When interstitial B at the Σ5 (210)[001] symmetric tilt grain boundary in CsCl-type NiAl (one solute atom per 0.73 nm²) is calculated with r²SCAN (remark: not checked against measurements), the lowest segregation energy relative to an interstitial site in bulk NiAl (negative = favored) is -3.28 eV.